Simulation summary

Crystal, System, Theory, Remark, Result
the aqueous cleavage of the Si-N bond of Si(NH2)3-NH2 (a cluster model of silicon nitride) by HF, "4 further explicit waters, etchant at 1 mol/L, associative path", r²SCAN-D4/SMD//B3LYP-D4, this method missed its lab check; the change with temperature is unreliable; ωB97M-V's Si-N barriers are far below those from measured etch rates, lg(k/s⁻¹) per bond from Eyring theory at 80 °C and c(etchant) = 1 mol/L 9.6
acid hydrolysis of the Si–Si bond in the silicon cluster model SiHF2-SiH3 by H3O⁺ in aqueous solution, "associative pathway, 3 additional explicit waters, etchant concentration 1 mol/L", DLPNO-CCSD(T)/CBS//B3LYP-D4 plus ωB97M-V/SMD solvation, "this method missed its lab check; the change with temperature is unreliable; probably too high, as the hydronium must stay beside the bond", lg(k/s⁻¹) per bond from Eyring theory at 80 °C and c(etchant) = 1 mol/L -13.2; lg(k/s⁻¹) per bond from Eyring theory at 160 °C and c(etchant) = 1 mol/L -10.3
aqueous oxidation of the Ge-Ge bond of Ge(OGeH3)3-GeH3 (a cluster model of germanium under its native oxide) by H2O2, "3 additional explicit water molecules, 1 M etchant, stepwise oxidation", PBE0-D3(BJ)/SMD//B3LYP-D4, this method missed its lab check; the change with temperature is unreliable; ωB97M-V's barriers for Ge and SiGe are far above those from measured etch rates, lg(k/s⁻¹) per bond from Eyring theory at 80 °C and c(etchant) = 1 mol/L -5.1
aqueous cleavage of the Ge-Ge bond of Ge(OGeH3)(GeH3)2-GeH3 (a cluster model of germanium under its native oxide) by HF2⁻, "1 M etchant, +3 explicit H2O, direct reaction, no adduct formed", PBE0-D3(BJ)/SMD//B3LYP-D4, this method missed its lab check; the change with temperature is unreliable; ωB97M-V's barriers for Ge and SiGe are far above those from measured etch rates, lg(k/s⁻¹) per bond from Eyring theory at 80 °C and c(etchant) = 1 mol/L -7.6
wet-etch step in which aqueous F⁻ breaks the Ga-O bond of the Ga2O3 cluster model GaF2(H2O)-OGa(OH)2(H2O), "3 additional explicit water molecules, 1 M etchant, pathway in which the metal first binds the incoming group", r²SCAN-D4/SMD//B3LYP-D4, "this method missed its lab check; the change with temperature is unreliable; the metal has fewer neighbors than in many solids, so may react far more easily than its film; the metal may hold too few waters; ωB97M-V's barriers on metals are below measured ones; forms with a further bridge, which can be much lower, were left out", lg(k/s⁻¹) per bond from Eyring theory at 80 °C and c(etchant) = 1 mol/L 6.6
aqueous cleavage of the Si-O bond of Si(OH)3-OAs(OH)2 (a cluster model of arsenic-doped oxide) by HO2⁻ (keeping its O-O bond), "associative pathway, 3 additional explicit waters, etchant concentration 1 mol/L", ωB97M-V/C-PCM//B3LYP-D4, this method missed its lab check; the change with temperature is unreliable, lg(k/s⁻¹) per bond from Eyring theory at 80 °C and c(etchant) = 1 mol/L 7.0
Si-O bond rupture in SiH3-OH induced by OH⁻ in aqueous solution, "associative pathway, 3 additional explicit waters, etchant concentration 1 mol/L", DLPNO-CCSD(T)/CBS//B3LYP-D4 plus ωB97M-V/SMD solvation, this method missed its lab check; the change with temperature is unreliable, lg(k/s⁻¹) per bond from Eyring theory at 80 °C and c(etchant) = 1 mol/L 4.5
"low-k OSG Si-O scission by 2 HF (aqueous, cluster model Si(CH3)2(OH)-OSi(OH)3)", "1 M pre-complexed etchant, +3 explicit H2O, associative route", LC-ωPBE-D3(BJ)/SMD//B3LYP-D4, this method missed its lab check; the change with temperature is unreliable, log10(k_Eyring/s⁻¹) per bond at 80 °C with 1 mol/L pre-associated etchant 0.8
water-induced Ge–O bond scission of GeH3-OH in aqueous medium, "3 additional explicit water molecules, pure water, associative mechanism", r²SCAN-D4/SMD//B3LYP-D4, this method missed its lab check; the change with temperature is unreliable, lg(k/s⁻¹) per bond from Eyring theory in pure H2O at 80 °C -0.6; lg(k/s⁻¹) per bond from Eyring theory in pure H2O at 160 °C 0.5
aqueous cleavage of the Si-N bond of SiH3-NHSiH3 (a cluster model of hydrogen-rich nitride or polysilazane) by F⁻, "associative pathway, 3 additional explicit waters, etchant concentration 1 mol/L", LC-ωPBE-D3(BJ)/SMD//B3LYP-D4, "this method missed its lab check; rough, as its top isn't a saddle; ωB97M-V's Si-N barriers are far below those from measured etch rates", lg(k/s⁻¹) per bond from Eyring theory at 25 °C and c(etchant) = 1 mol/L -2.2
the aqueous cleavage of the Si-O bond of Si(OSiH3)(OH)F-OSiH3 (a cluster model of SiO2) by HF with HCl, "3 further explicit waters, etchant at 1 mol/L, its parts already together, associative path", ωB97M-V/C-PCM//B3LYP-D4, this method missed its lab check; the change with temperature is unreliable, log10(k_Eyring/s⁻¹) per bond at 80 °C with 1 mol/L pre-associated etchant 2.5
HF2⁻-induced splitting of the Si–N bond of the water-solvated silicon nitride cluster Si(NH2)3-NH2, "1 extra explicit H2O, etchant concentration 1 mol/L, stepwise via adduct", LC-ωPBE-D3(BJ)/SMD//B3LYP-D4, this method missed its lab check; the change with temperature is unreliable; with so few waters the barrier may be far off; ωB97M-V's Si-N barriers are far below those from measured etch rates, lg(k/s⁻¹) per bond from Eyring theory at 80 °C and c(etchant) = 1 mol/L 2.6
"Si(OH)3-NHSiH3 + HF reaction in water (Si–N bond breaking, silicon nitride cluster model)", "1 extra explicit H2O, etchant concentration 1 mol/L, stepwise via adduct", ωB97M-V/C-PCM//B3LYP-D4, this method missed its lab check; the change with temperature is unreliable; ωB97M-V's Si-N barriers are far below those from measured etch rates, lg(k/s⁻¹) per bond from Eyring theory at 80 °C and c(etchant) = 1 mol/L 1.8
HF-assisted oxidation by H2O2 in water of the Ge-Si bond in a GeH(OH)2-SiH3 cluster representing SiGe, "3 more explicit waters, c(etchant) = 1 mol/L, etchant preassembled, oxidation in multiple steps", LC-ωPBE-D3(BJ)/SMD//B3LYP-D4, "this method missed its lab check; the change with temperature is unreliable; B3LYP-D4 and ωB97M-V disagree, so the saddle may be misplaced; ωB97M-V's barriers for Ge and SiGe are far above those from measured etch rates", log10(k_Eyring/s⁻¹) per bond at 80 °C with 1 mol/L pre-associated etchant -5.5
"Hf(OH)3-NH2 + HF reaction in water (Hf–N cleavage, cluster model of an oxidized Hf nitride surface)", "3 additional explicit water molecules, 1 M etchant, pathway in which the metal first binds the incoming group", LC-ωPBE-D3(BJ)/SMD//B3LYP-D4, "this method missed its lab check; the change with temperature is unreliable; the metal has fewer neighbors than in many solids, so may react far more easily than its film; the metal may hold too few waters; ωB97M-V's barriers on metals are below measured ones", lg(k/s⁻¹) per bond from Eyring theory at 80 °C and c(etchant) = 1 mol/L 4.2
"aqueous cleavage of the Si-H bond of Si-H at a corner of a ten-atom cage cut from silicon and capped with H, as on a (111) face (a cluster model of silicon) by acid hydrolysis with H3O⁺", "1 M etchant, +3 explicit H2O, direct reaction, no adduct formed", LC-ωPBE-D3(BJ)/SMD//B3LYP-D4, "this method missed its lab check; the change with temperature is unreliable; probably too high, as the hydronium must stay beside the bond", lg(k/s⁻¹) per bond from Eyring theory at 80 °C and c(etchant) = 1 mol/L -17.2; lg(k/s⁻¹) per bond from Eyring theory at 160 °C and c(etchant) = 1 mol/L -13.5
the aqueous oxidation of the Ge-H bond of Ge(GeH3)2(OH)-H (a cluster model of germanium) by HO2⁻, "3 further explicit waters, etchant at 1 mol/L, one-step oxidation", LC-ωPBE-D3(BJ)/SMD//B3LYP-D4, this method missed its lab check; ωB97M-V's barriers for Ge and SiGe are far above those from measured etch rates, lg(k/s⁻¹) per bond from Eyring theory at 25 °C and c(etchant) = 1 mol/L -11.9
wet-etch step in which aqueous F⁻ breaks the Ge-O bond of the GeO2 cluster model Ge(OH)3-OGe(OH)3, "1 extra explicit H2O, etchant concentration 1 mol/L, stepwise via adduct", r²SCAN-D4/SMD//B3LYP-D4, this method missed its lab check; the change with temperature is unreliable; with so few waters the barrier may be far off, lg(k/s⁻¹) per bond from Eyring theory at 80 °C and c(etchant) = 1 mol/L 4.5
Si–H bond breaking in the silicon cluster model SiH2(SiH3)–H by the F⁻ anion and NH4⁺ cation in aqueous solution, "1 M pre-complexed etchant, +3 explicit H2O, associative route", DLPNO-CCSD(T)/CBS//B3LYP-D4 plus ωB97M-V/SMD solvation, this method missed its lab check; the change with temperature is unreliable, log10(k_Eyring/s⁻¹) per bond at 80 °C with 1 mol/L pre-associated etchant -2.9
the aqueous cleavage of the Si-O bond of Si(NH2)2(OH)-OSiH3 (a cluster model of silicon oxynitride) by H2PO4⁻, "3 further explicit waters, etchant at 1 mol/L, associative path", ωB97M-V/C-PCM//B3LYP-D4, "this method missed its lab check; the change with temperature is unreliable; probably overstates the barrier, as another protonated group would leave first", lg(k/s⁻¹) per bond from Eyring theory at 80 °C and c(etchant) = 1 mol/L 3.5; lg(k/s⁻¹) per bond from Eyring theory at 160 °C and c(etchant) = 1 mol/L 4.6
the aqueous cleavage of the Si-O bond of Si(OH)3-OTi(OH)3 (a cluster model of a silicate of Ti) by HF2⁻, "3 further explicit waters, etchant at 1 mol/L, associative path", r²SCAN-D4/SMD//B3LYP-D4, "this method missed its lab check; the change with temperature is unreliable; the metal has fewer neighbors than in many solids, so may react far more easily than its film; the metal may hold too few waters; forms with a further bridge, which can be much lower, were left out", lg(k/s⁻¹) per bond from Eyring theory at 80 °C and c(etchant) = 1 mol/L 6.9
OH⁻-induced splitting of the Si–N bond of the water-solvated silicon nitride cluster SiF3-N(SiH3)2, "associative pathway, 4 additional explicit waters, etchant concentration 1 mol/L", LC-ωPBE-D3(BJ)/SMD//B3LYP-D4, this method missed its lab check; the change with temperature is unreliable; ωB97M-V's Si-N barriers are far below those from measured etch rates, lg(k/s⁻¹) per bond from Eyring theory at 80 °C and c(etchant) = 1 mol/L 1.5
reaction of HBr with AlCl2(H2O)–AsH2 (model compound for AlAs) that cleaves the Al–As linkage in aqueous solution, "3 extra explicit H2O, [preassociated etchant] = 1 M, direct route, no adduct", LC-ωPBE-D3(BJ)/SMD//B3LYP-D4, "this method missed its lab check; the change with temperature is unreliable; another path, with a much lower barrier, may be taken instead; the metal has fewer neighbors than in many solids, so may react far more easily than its film; the metal may hold too few waters; ωB97M-V's barriers on metals are below measured ones", log10(k_Eyring/s⁻¹) per bond at 80 °C with 1 mol/L pre-associated etchant 5.9
the aqueous cleavage of the Sn-O bond of Sn(OH)2F-OSn(OH)3 (a cluster model of SnO2) by acid hydrolysis with H3O⁺, "3 further explicit waters, etchant at 1 mol/L, hydrolysis", r²SCAN-D4/SMD//B3LYP-D4, "this method missed its lab check; the change with temperature is unreliable; the metal has fewer neighbors than in many solids, so may react far more easily than its film; the metal may hold too few waters; ωB97M-V's barriers on metals are below measured ones; forms with a further bridge, which can be much lower, were left out", lg(k/s⁻¹) per bond from Eyring theory at 80 °C and c(etchant) = 1 mol/L 5.3; lg(k/s⁻¹) per bond from Eyring theory at 160 °C and c(etchant) = 1 mol/L 6.6
wet-etch step in which aqueous H2PO4⁻ breaks the In-O bond of the In2O3 cluster model In(OH)2(H2O)-OIn(OH)2(H2O), "3 additional explicit water molecules, 1 M etchant, pathway in which the metal first binds the incoming group", r²SCAN-D4/SMD//B3LYP-D4, "this method missed its lab check; the metal has fewer neighbors than in many solids, so may react far more easily than its film; the metal may hold too few waters; ωB97M-V's barriers on metals are below measured ones; forms with a further bridge, which can be much lower, were left out", lg(k/s⁻¹) per bond from Eyring theory at 25 °C and c(etchant) = 1 mol/L 5.3
Si–N bond cleavage by F⁻ in the silicon nitride cluster model Si(NH2)3-NH2 in aqueous solution, "1 extra explicit H2O, etchant concentration 1 mol/L, stepwise via adduct", DLPNO-CCSD(T)/CBS//B3LYP-D4 plus ωB97M-V/SMD solvation, this method missed its lab check; the change with temperature is unreliable; with so few waters the barrier may be far off; ωB97M-V's Si-N barriers are far below those from measured etch rates, lg(k/s⁻¹) per bond from Eyring theory at 80 °C and c(etchant) = 1 mol/L 3.8
NH2O⁻-induced splitting of the Si–N bond of the water-solvated silicon nitride cluster Si(NH2)3-N(SiH3)2, "associative pathway, 3 additional explicit waters, etchant concentration 1 mol/L", LC-ωPBE-D3(BJ)/SMD//B3LYP-D4, this method missed its lab check; the change with temperature is unreliable; ωB97M-V's Si-N barriers are far below those from measured etch rates, lg(k/s⁻¹) per bond from Eyring theory at 80 °C and c(etchant) = 1 mol/L 1.2
OH⁻-induced splitting of the Si–N bond of the water-solvated silicon nitride cluster Si(OH)3-NHSiH3, "1 extra explicit H2O, etchant concentration 1 mol/L, stepwise via adduct", PBE0-D3(BJ)/SMD//B3LYP-D4, this method missed its lab check; the change with temperature is unreliable; with so few waters the barrier may be far off; ωB97M-V's Si-N barriers are far below those from measured etch rates, lg(k/s⁻¹) per bond from Eyring theory at 80 °C and c(etchant) = 1 mol/L 4.6
wet-etch step in which aqueous HF2⁻ breaks the Zr-O bond of the ZrO2 cluster model Zr(OH)3-OZr(OH)3, "3 additional explicit water molecules, 1 M etchant, pathway in which the metal first binds the incoming group", ωB97M-V/SMD//B3LYP-D4, "this method missed its lab check; the metal has fewer neighbors than in many solids, so may react far more easily than its film; the metal may hold too few waters; ωB97M-V's barriers on metals are below measured ones; forms with a further bridge, which can be much lower, were left out", lg(k/s⁻¹) per bond from Eyring theory at 25 °C and c(etchant) = 1 mol/L 4.2
the aqueous cleavage of the Si-Si bond of SiH(SiH3)(OH)-SiH3 (a cluster model of silicon) by HF with H3O⁺, "3 further explicit waters, etchant at 1 mol/L, its parts already together, associative path", r²SCAN-D4/SMD//B3LYP-D4, this method missed its lab check; the change with temperature is unreliable, log10(k_Eyring/s⁻¹) per bond at 80 °C with 1 mol/L pre-associated etchant -5.1
aqueous-phase H2O2/NH3 oxidation of the Si–Si bond in a SiHF2-SiH3 cluster representing silicon, "3 more explicit waters, c(etchant) = 1 mol/L, etchant preassembled, oxidation in multiple steps", PBE0-D3(BJ)/SMD//B3LYP-D4, this method missed its lab check; the change with temperature is unreliable, log10(k_Eyring/s⁻¹) per bond at 80 °C with 1 mol/L pre-associated etchant 6.7
"the aqueous cleavage of the Si-Si bond of SiH2-Si on an edge of a ten-atom cage cut from silicon and capped with H, as on a (100) face (a cluster model of silicon) by acid hydrolysis with H3O⁺", "3 further explicit waters, etchant at 1 mol/L, direct path with no adduct", LC-ωPBE-D3(BJ)/SMD//B3LYP-D4, "this method missed its lab check; the change with temperature is unreliable; probably too high, as the hydronium must stay beside the bond", lg(k/s⁻¹) per bond from Eyring theory at 80 °C and c(etchant) = 1 mol/L -15.6; lg(k/s⁻¹) per bond from Eyring theory at 160 °C and c(etchant) = 1 mol/L -12.2